| Formula | Symmetry | Theory | Modulus of rigidity (G) [GPa] | E [GPa] |
|---|---|---|---|---|
| orthorhombic B2 C2 Mg1 | #72 | r2SCAN meta-GGA | 80 | 205 |
| orthorhombic Ba1 Ge3 Ni5 | #63 | r2SCAN meta-GGA | 55 | 143 |
| dolomite-type BaTi(BO3)2 | - | r2SCAN meta-GGA | 48 | 125 |
| orthorhombic In2 O5 Pb1 | #63 | r2SCAN meta-GGA | 44 | 119 |
| Sr8LuMn15Sb16 | Cm | r2SCAN+rVV10 | 26 | 67 |
| rhombohedral Sb2 Se2 Te1 | #160 | r2SCAN+D4 | 19 | 48 |
| orthorhombic Ga1 K2 Na1 P2 | #72 | r2SCAN+rVV10 | 18 | 44 |
| tetragonal Bi1 Pd2 Sc5 | #140 | r2SCAN meta-GGA | 22 | 61 |
| cubic In31 Pd1 Sb32 | #215 | r2SCAN+rVV10 | 16 | 43 |
| triclinic F40 Ga7 Ru1 Sn8 | #2 | r2SCAN meta-GGA | 20 | 48 |
| monoclinic As3 Sc8 Se4 | #12 | r2SCAN meta-GGA | 54 | 132 |
| RbDyHgTe3 | Cmcm | r2SCAN meta-GGA | 12 | 29 |
| NaTmW2O8 | P2/c | r2SCAN meta-GGA | 44 | 115 |
| monoclinic Li1 Mo3 O8 | #12 | r2SCAN meta-GGA | 27 | 66 |
| orthorhombic La1 Si1 | #63 | GGA-PBEsol | 46 | 113 |
| tetragonal Sb1 Te4 Y5 | #87 | r2SCAN+rVV10 | 30 | 78 |